Calculated properties

r²SCAN+rVV10 predicts that Hf3GeO (Cmcm) (+2.4% uniaxial strain along [100]) has a density of states within about 0.2 eV of the Fermi level of 0.303 states/eV per atom. r²SCAN predicts that trigonal Pb₆GeSi₅ (P3m1) has a density of states within about 0.4 eV of the Fermi level of 0.280 states/eV per atom. TASK gives SrLaGaO4 (I4mm) (on the lattice of SrLaAlO4) a hole mass (harmonic mean over directions) of 0.844 m_e. PBEsol+DMFT predicts that tetragonal Ca₂Ni₂O₅ (P4/mmm) has a largest lasting moment of a d shell in the paramagnet of 0.511 μB, a largest instantaneous moment of a d shell of 1.341 μB and a mass enhancement of the quasiparticles of 2.916. LDA predicts that trigonal Zn₆SSe₄Te (P3m1) has a hole mass (harmonic mean over directions) of 0.273 m_e. PBEsol+SOC gives tetragonal BaLaFe₂O₅ (P4/mmm) (remark: doubtful: the k-mesh, or the interpolation on it, may be too coarse) a density of states within about 0.2 eV of the Fermi level of 0.406 states/eV per atom. mTASK gives 1T-tungsten disulfide (P-3m1) a density of states within about 0.2 eV of the Fermi level of 0.335 states/eV per atom and a mean Fermi velocity of 4.901 10⁵ m/s. rigid-ion Morse (force field) predicts that n = 2 Ruddlesden–Popper Sr₃Ti₂O₇ ((110)-plane biaxial strain: -1.5%) has an energy relative to the unstrained cell of 5.601 meV/atom and a mean in-plane stress, positive in tension of -4.676 GPa. SOGGA predicts that rhombohedral HfZr₂Co₉ (R-3m) has a density of states within about 0.4 eV of the Fermi level of 1.534 states/eV per atom. CAM-B3LYP gives monoclinic ZrSn₂S₄Se₂ (Cm) a calculated smallest direct gap of 4.548 eV. LDA predicts that CsCl-type CuTi (remark: without LO-TO splitting) has a top optical phonon of 211 cm-1. PBEsol gives cubic NbRuCu₄ (F-43m) a bulk modulus of 217 GPa. HSE06 gives orthorhombic aluminum tetraoxycarbide (Cmc2₁) ((001)-plane biaxial strain: +1%) (remark: doubtful) a hole mass (harmonic mean over directions) of 5.508 m_e. HSE06 predicts that rhombohedral Li₃AgCl₄ (R3m) has a calculated smallest direct gap of 4.200 eV. evGW0@r²SCAN predicts that MgCdS2 (P3m1) (on the lattice of MgZnS2) has a calculated band gap of 3.99 eV. GW (G0W0 from r²SCAN) gives monoclinic ordered InGaTe₁.₅Se₁.₅ (Cm) a calculated smallest direct gap of 1.171 eV.